According to PBEsol, Ge substituting for Si in TiPdSi [Pnma] (1 in 8) has a substitution energy of 0.43 eV.

According to r2SCAN+D3(BJ), Se substituting for S (Se$_\text{S}$) in In1 S1 Sb1 [C2/m, no. 12] (1 in 12) has a substitution energy of 0.18 eV.

At the HSE06 level, Si substituting for C (Si$_\text{C}$) (5-fold site) in Al2 C5 Hf2 Ti2 [R$\bar{3}$m, no. 166] (1 in 15) (remark: doubtful: the cells may differ in a second way, such as a distortion that only some of them made, so their differences needn't come from the stated change) shows a substitution energy of 1.83 eV.

According to LDA, Al substituting for Cu (Al$_\text{Cu}$) in β-PdCu (1 in 16) (remark: doubtful: it includes the strain energy of another functional's geometry) has a substitution energy of -2.94 eV.

At the PBEsol level, Bi substituting for Ge (Bi$_\text{Ge}$) in Ca1 Ge1 O8 P2 [C2/c, no. 15] (1 in 4) shows a substitution energy of 3.22 eV.

At the SevenNet-l3i5 (machine-learned potential) level, Ta substituting for vanadium (Ta$_\text{V}$) in Mo7 V1 [P4/mmm, no. 123] (1 in 4) shows a substitution energy of -0.62 eV.

At the MS0 level, S substituting for O (S$_\text{O}$) in Ca4 O6 Pd1 [R$\bar{3}$c, no. 167] (1 in 24) (remark: doubtful: it includes the strain energy of another functional's geometry) shows a substitution energy of 2.97 eV.

According to PET-OMat-S (machine-learned potential), In substituting for Ge (next to 2 Ge, 2 Ta and 7 V) in Ta3V7Ge6 [P-62m] (1 in 12) has a substitution energy of 1.85 eV.

According to HSE06, C substituting for S (C$_\text{S}$) (site 2 of 3) in hafnium trisulphide [P2$_1$/m, no. 11] (1 in 24) (remark: doubtful: it includes the strain energy of another functional's geometry) has a substitution energy of 4.11 eV.

At the r2SCAN level, Ga substituting for Zn (site 2 of 5) in MgZn5Te6 [P3m1] (1 in 15) shows a substitution energy of 1.27 eV.

According to PBEsol, Nb substituting for V in VNi2Si3 [P-4m2] (1 in 4) has a substitution energy of 0.04 eV.

According to r2SCAN+SOC, Li substituting for Zn (next to 2 Au, 6 Mg and 2 Zn) in Mg3Au2Zn4 [C2/m] (1 in 16) (remark: doubtful: it includes the strain energy of another functional's geometry) has a substitution energy of -0.17 eV.

According to PBEsol, Nb substituting for Ge in rutile GeO2 [P42/mnm] (1 in 8) has a substitution energy of -1.81 eV.

According to PET-OMat-S (machine-learned potential), Cl substituting for Se (Cl$_\text{Se}$) (site 1 of 4) in 4H-niobium(IV) selenide (1 in 24) (remark: doubtful: it includes the strain energy of another functional's geometry) has a substitution energy of -1.01 eV.

At the MS-PBEl level, Si substituting for Sb (next to 4 Ga) in Ga3Al2P3Sb2 [R3m] (1 in 8) (remark: doubtful: it includes the strain energy of another functional's geometry) shows a substitution energy of 0.28 eV.

At the HSE06 level, Fe substituting for Ge in Ti2GeO6 [C2/c] (1 in 4) (remark: doubtful: it includes the strain energy of another functional's geometry) shows a substitution energy of 2.63 eV.